Simulation summary

When a neutral S vacancy (site 3 of 4) in Mg2Zn3S4Se in Cm (30-atom cell, from the pure elements) is calculated with SCAN+rVV10 (remark: doubtful: it includes the strain energy of another functional's geometry), the formation energy is 4.43 eV.